Computed values

At the PBEsol on rescaled r2SCAN geometries level, a freestanding (110) thin film (t = 3.06 nm) of Au (gold) (Fm-3m) (21-monolayer film, J ∥ [001], 300 K) (remark: not checked against measurements) shows a ballistic conductance per width (Fermi level shifted by -0.2 eV) of 29.4 G₀/nm, a ballistic conductance per width (Fermi level shifted by -0.1 eV) of 30.1 G₀/nm, a ballistic conductance per width (Fermi level shifted by +0.1 eV) of 31.2 G₀/nm and a ballistic conductance per width (Fermi level shifted by +0.2 eV) of 30.9 G₀/nm.
According to ωB97M-V//ωB97X-D3(BJ), the gas-phase dissociative ionization e⁻ + InBr3(py) → InBr2(py) + Br⁺ + 2 e⁻ (py: pyridine) (remark: not checked against measurements) has a thermochemical threshold energy at 0 K of 15.15 eV.
According to DFT (r2SCAN), a Zn atom (bonded to 4 O at 1.91 to 2.23 Å) in amorphous 1:1:2 indium-gallium-zinc oxide (defect-free quenched configuration #1) (remark: such values missed their lab check; a learned potential made the glass) has a quadrupole coupling C_Q of ⁶⁷Zn of 31.3 MHz and a field-gradient asymmetry η of 0.25.
At the hybrid DFT (HSE06) level, the Mo_i defect in ordered In0.75Al0.25As (P-43m) (atomically ordered alloy) (remark: a lower state may be missing; spin-orbit coupling matters here, and is left out; less sure for a partly filled d or f shell; a charge may not be stable; this method missed its lab check) shows a transition level above valence band (+3/+2) of 0.14 eV and a transition level below conduction band (+3/+2) of 0.90 eV.
According to DFT (r2SCAN), Si3N4 (P63/m) (β-Si3N4-type structure, in compression along [2-1-10], other stresses relaxed) has a distance between the Si-N neighbours that the load stretches most (at 10% compressive strain) of 1.753 Å, a distance between the Si-N neighbours that the load stretches most (at 12% compressive strain) of 1.757 Å, a distance between the Si-N neighbours that the load stretches most (at 14% compressive strain) of 1.762 Å and a distance between the Si-N neighbours that the load stretches most (at 14.2% compressive strain) of 1.762 Å.
At the hybrid DFT (HSE06) level, the Al_Sn defect in cassiterite (stannic oxide) (charge +1, spin 1, about C1 symmetry, nucleus: Sn with 6 O at 2.02 to 2.24 Å, 2.24 Å from the atom with the most spin) (remark: the isotropic part lacks core polarization) shows an isotropic ¹¹⁹Sn hyperfine coupling a of 49.6 MHz and an axial ¹¹⁹Sn hyperfine coupling b (A∥ = a + 2b) of 2.80 MHz.
According to hybrid DFT (HSE06), the H_i–F_O pair in monoclinic hafnia (P21/c) (charge -1, spin 1/2, on the O site with 3 Hf at a mean 2.08 Å, about C1 symmetry, nucleus: O with 4 Hf at 2.12 to 2.28 Å, 2.12 Å from the atom with the most spin) (remark: this charge is never the stable one) has a principal ¹⁷O hyperfine value (smallest in size) of 0.39 MHz, a principal ¹⁷O hyperfine value (middle in size) of 1.19 MHz, a principal ¹⁷O hyperfine value (largest in size) of -16.5 MHz and a core-polarization part of the isotropic ¹⁷O hyperfine coupling of 3.29 MHz.
According to LAK on r2SCAN geometries, a Ga atom (bonded to 4 O; to 5 O without the defect; 3.27 Å from the defect) at an O vacancy (charge +2; the missing O was bonded to 2 Ga; nearest metals Ga at 2.4 Å, Ga at 2.7 Å, Ga at 3.0 Å, Ga at 3.3 Å and Ga at 3.5 Å) in Ga2O3 with an amorphous structure (remark: such values missed their lab check; a learned potential made the glass; the sign means little, as η is near 1) has a quadrupole coupling C_Q of ⁷¹Ga of -21.1 MHz.
According to r2SCAN+rVV10, the reaction Si-O + H2O → Si-OH + H-O of one molecule with one Si-O bond in Si30C10O55H30 supercell representing OSG (SiCOH) with 1 terminal methyl per 3 Si (attack on Si bonded to 4 O, cleaving one typical 1.62 Å bond to O that bridges 2 Si at 132°) (remark: not checked against measurements; the glass is a bond-switching model) has an energy of the molecule beside the bond before it reacts (relative to the free gas and the empty glass) of -0.48 eV.
At the hybrid DFT (HSE06) level, H_i point defect near the interface of a-HfO2 on a-InGaZn4O7 (0.7 Å from interface 2 in a-HfO2, bonded to 1 O for q = +1 and to 1 In + 1 Zn for q = -1) (remark: one site in one model; one charge is only metastable; its depth differs with its charge; this method missed its lab check) shows a transition level above valence band of amorphous InGaZn4O7 (+1/-1) of 3.55 eV, a transition level below conduction band of amorphous InGaZn4O7 (+1/-1) of -1.08 eV, a transition level above valence band of amorphous HfO2 (+1/-1) of 3.55 eV and a transition level below conduction band of amorphous HfO2 (+1/-1) of 2.01 eV.
According to DFT (r2SCAN), a Ga atom (bonded to 6 O; 3.25 Å from the defect) at an O vacancy holding two H (charge 0; as two H on metals; the missing O was bonded to 1 In and 2 Ga; nearest metals Ga at 1.8 Å, In at 2.1 Å, Ga at 2.9 Å, Ga at 3.0 Å and Ga at 3.3 Å) in a-InGaO (In:Ga = 1:1) (remark: such values missed their lab check; a learned potential made the glass; includes a lasting rearrangement of the glass) has a quadrupole coupling C_Q of ⁷¹Ga of -12.0 MHz and a field-gradient asymmetry η of 0.07.
According to hybrid DFT (HSE06), F occupying the oxygen site in a-InGaZnO4 (averaged over sites) (remark: a learned potential made the glass; not checked against measurements; some sites trap no further electrons; some of its traps are shallow in r2SCAN, and may ionise in a larger cell) has a transition level below conduction band (+1/-1) of -0.78 eV.
According to LAK on r2SCAN geometries, an O atom (bonded to 1 Ga and 2 Zn; 2.93 Å from the defect) at an O vacancy holding one H (charge +1; as H on metal; the missing O was bonded to 2 Ga and 1 Zn; nearest metals Zn at 1.9 Å, Ga at 1.9 Å, Ga at 1.9 Å, Ga at 3.2 Å and Ga at 3.4 Å) in amorphous 1:1:4 indium-gallium-zinc oxide (remark: such values missed their lab check; a learned potential made the glass; the sign means little, as η is near 1) has a quadrupole coupling C_Q of ¹⁷O of -3.85 MHz.
At the r2SCAN-D4//ωB97X-D3(BJ) level, the gas-phase DEA channel Nb(NH2)2 + e⁻ → Nb(NH2)⁻ + NH2 (remark: not checked against measurements) shows a thermochemical threshold energy at 0 K of 3.45 eV.
According to HSE06 on r2SCAN geometries, an O atom (of a hydroxyl; neighbours Ga at 1.90 Å (which has 4 O), Zn at 1.99 Å (4 O), Zn at 2.19 Å (4 O); H at 1.005 Å; 1.01 Å from the defect) at interstitial H (charge -1; as a hydroxyl; nearest metals Ga at 2.4 Å, Zn at 2.4 Å, Ga at 2.7 Å, Ga at 2.9 Å and Ga at 2.9 Å) in a-GaZnO (Ga:Zn = 2:1) (remark: such values missed their lab check; a learned potential made the glass; metals trap two of the electrons, and in HSE06 such forms are almost never as stable as charge +1; includes a lasting rearrangement of the glass) has a quadrupole coupling C_Q of ¹⁷O of -4.12 MHz and a field-gradient asymmetry η of 0.86.
At the LC-ωPBE-D3(BJ)/SMD//B3LYP-D4 level, acidic In–N hydrolysis (cluster: In(OH)2(H2O)-NHIn(OH)2(H2O), model for: InN, etchant: aq. H3O⁺) (1 M etchant, +3 explicit H2O, hydrolytic cleavage) (remark: this method missed its lab check; includes the metal's uptake of water; the metal may hold too few waters; forms with a further bridge, which can be much lower, were left out) shows a Gibbs energy of the reactant complex relative to the separated reactants (25 °C) of -69.5 kJ/mol, a Gibbs energy of the transition state relative to the separated reactants (In-N breaks and 2 H transfers, 25 °C) of 9.0 kJ/mol and a Gibbs energy of the product complex relative to the separated reactants (25 °C) of -66.8 kJ/mol.
At the DFT (r2SCAN) level, a freestanding (110) thin film (t = 2.95 nm) of RuAl (ruthenium aluminide) (Pm-3m) (14-monolayer film, J ∥ [001], 300 K) (remark: not checked against measurements; magnetic here, unlike the bulk, perhaps spuriously; functionals differ widely on its moments) shows a ballistic conductance per width (Fermi level shifted by -0.2 eV) of 47.5 G₀/nm, a ballistic conductance per width (Fermi level shifted by -0.1 eV) of 45.6 G₀/nm, a ballistic conductance per width (Fermi level shifted by +0.1 eV) of 41.9 G₀/nm and a ballistic conductance per width (Fermi level shifted by +0.2 eV) of 37.2 G₀/nm.
According to r2SCAN+rVV10//rev-vdW-DF2, the reaction IrF6(g) + 3/2 SiHCl3(g) + 3/2 H2(g) → Ir(s) + 3/2 SiF4(g) + 9/2 HCl(g) (remark: this method missed its lab check, putting depositions too far uphill) has an electronic reaction energy of -10.40 eV, a reaction free energy with each gas at 1 bar (200 °C) of -11.69 eV, a reaction free energy with each gas at 1 bar (300 °C) of -11.96 eV and a reaction free energy with each gas at 1 bar (400 °C) of -12.23 eV.
According to LC-ωPBE-D3(BJ)/SMD//B3LYP-D4 with no outer waters, the aqueous conversion of [Zn(CN)(H2O)5]⁺ (octahedral, singlet, ligand bound by 1 C) to [Zn(CN)(H2O)3]⁺ (tetrahedral, singlet, ligand bound by 1 C) (balanced by liquid water; ligand, in any protonation state: cyanide) (remark: not checked against measurements) has a standard Gibbs energy change at 25 °C of -8.3 kJ/mol.
At the r2SCAN + Landauer transport level, substitutional W on the Si site at the (112)[1-10] symmetric tilt grain boundary of C11b MoSi2 (boundary loaded with 1.22 solute atoms per nm²) (remark: this method missed its lab check on pure metals' clean boundaries; may not be converged; sensitive to the cell, as the crystal has few channels) shows a specific resistance added to the clean boundary's of -5 fΩ m², a specific resistance of 9.87 fΩ m², a mean electron reflection probability of 56.2 % and a Landauer conductance per area of 0.05690 ×10¹⁵ S/m².
According to ωB97M-V/SMD//B3LYP-D4, the aqueous oxidation of the Si-As bond of Si(OH)3-AsH2 (a cluster model of arsenic-doped silicon) by HO2⁻ (3 more waters included explicitly, 1 mol dm⁻³ etchant, oxidation proceeds stepwise) (remark: this method missed its lab check) has a Gibbs energy of the reactant complex relative to the separated reactants (25 °C) of -16.2 kJ/mol, a Gibbs energy of the first transition state relative to the separated reactants (Si-O forms, 25 °C) of 18.1 kJ/mol, a Gibbs energy of the intermediate relative to the separated reactants (adduct, 25 °C) of 3.3 kJ/mol, a Gibbs energy of the second transition state relative to the separated reactants (As-O forms, Si-As breaks, O-O breaks and H transfer, 25 °C) of 24.3 kJ/mol and a Gibbs energy of the product complex relative to the separated reactants (25 °C) of -399.9 kJ/mol.
At the TASK on r2SCAN+rVV10 geometries level, a shorted capacitor of wurtzite Al0.67Sc0.33N (0001) between B-ended TiB2(0001) electrodes (8 cation planes thick, ordered alloy with zigzag chains of the rarer cation, AlB2-type TiB2 strained to fit the film, abrupt single-domain model) (remark: not checked against measurements; the electrode is strained by up to 6.8%; an electrode reconstructed) shows an out-of-plane electric field in the film (negative if it opposes the polarization) of 9.3 MV/cm.
At the ωB97M-V//ωB97X-D3(BJ) level, the gas-phase dissociation SnMe2Et⁻ → SnMeEt + CH3⁻ (remark: not checked against measurements) shows a dissociation energy at 0 K of 3.21 eV.
According to PBE0-D3(BJ), the gas-phase reaction GaCl(NMe2)2 → GaCl(NMe2) + NMe2 has a Ga-N distance to the leaving ligand in the reactant of 1.800 Å, a total Wiberg-Mayer bond order to the leaving ligand of 0.96, a relaxed force constant of the bond that breaks of 389 N/m, a Bader charge on the leaving ligand in the reactant of -0.51 e and an electronic dissociation energy to unrelaxed fragments of 305 kJ/mol.
According to r2SCAN with semicore states, an In atom (bonded to 5 O at 2.08 to 2.27 Å) in In2O3 with an amorphous structure (defect-free quenched configuration #4) (remark: such values missed their lab check, which had only other elements; a learned potential made the glass) has a quadrupole coupling C_Q of ¹¹⁵In of -205 MHz.
At the DFT (PBEsol) level, the O_i defect in AuAl2 (purple gold) (Fm-3m) (remark: not checked against measurements) shows a formation energy relative to that of O's most stable site (extreme Au-rich limit, where a native defect costs no energy) of 0.00 eV, a formation energy relative to that of O's most stable site (extreme Al-rich limit, where a native defect costs no energy) of 0.81 eV and a formation energy relative to that of O's most stable site (chemical potentials midway between their two extremes) of 0.00 eV.
At the DFT (PBEsol) level, K migration by the interstitial mechanism in HfZrO4 (Pc) (an ordered alloy, path: the lowest for long-range travel along one line, charge +1) (remark: not checked against measurements) shows a migration barrier of 1.53 eV.
According to HSE06 on r2SCAN geometries, an O atom (bonded to 1 In and 3 Zn; 3.18 Å from the defect) at an O vacancy holding one H (charge -1; as H on metal; the missing O was bonded to 3 In; nearest metals In at 1.9 Å, In at 2.2 Å, In at 2.4 Å, In at 2.5 Å and Ga at 3.6 Å) in amorphous In-Ga-Zn oxide (In:Ga:Zn = 5:1:6) (remark: such values missed their lab check; a learned potential made the glass; it may ionize in a larger cell; metals trap two of the electrons, and in HSE06 such forms are almost never as stable as charge +1; includes a lasting rearrangement of the glass) has a quadrupole coupling C_Q of ¹⁷O of -1.19 MHz.
At the HSE06 + Boltzmann transport with a constant mean free path level, MgRh6P4 (magnesium rhodium phosphide) (P-6m2) (r2SCAN-relaxed structure) (remark: the same calculation in r2SCAN missed its lab check; the mean Hall coefficient's sign depends on the scattering that is assumed) shows an apparent carrier density from the size of the mean Hall coefficient at 295 K of 3.68 ×10²² cm⁻³ and a Hall mobility at 295 K per nm of mean free path of 0.633 cm²/(V s).
According to r2SCAN-D4//ωB97X-D3(BJ), gaseous Zr(NH2)2(NMe2)2 (name: diamidobis(dimethylamido)zirconium) (remark: not checked against measurements; more diffuse functions might bind the anion more; the ion is at best metastable) has an adiabatic electron affinity of -0.39 eV and an anion vertical detachment energy of 0.28 eV.
At the B3LYP-D4/C-PCM level, the second intermediate in the aqueous cleavage of the In-O bond of In(OH)2(H2O)-OSn(OH)3 (a cluster model of an oxide of In, Ga, Zn or Sn, such as IGZO or ITO) by HF2⁻ (3 further explicit waters, etchant at 1 mol/L, a path on which the metal first binds the new group; at this point: with the bond whole and a new group other than water on the metal) shows a In-O distance (bond to the leaving group) of 2.259 Å.
According to ωB97M(2)//PBE0-D3(BJ), the gas-phase reaction MgEt2 + NH3 → MgEt(NH2) + C2H6 (remark: not checked against measurements) has a reaction enthalpy at 298 K of -91.7 kJ/mol.